[r2SCAN] tetragonal hafnium molybdenum nitride HfMoN (space group P4/nmm): c33 = 474.0 GPa, c44 = 128.1 GPa, Poisson's ratio from the Hill-averaged bulk and shear moduli = 0.253, longitudinal acoustic velocity (polycrystalline average) = 6.281 km s⁻¹, transverse acoustic velocity v_T in polycrystalline form = 3.612 km s⁻¹, Debye temperature from elastic constants = 506.1 K
[WC] tetragonal Al2SiSe (space group I-42d): c33 = 93.48 GPa, c44 = 39.14 GPa, Poisson's ratio from the Hill-averaged bulk and shear moduli = 0.289, longitudinal acoustic velocity (polycrystalline average) = 6.062 km s⁻¹, transverse acoustic velocity v_T in polycrystalline form = 3.303 km s⁻¹, Debye temperature from elastic constants = 381.5 K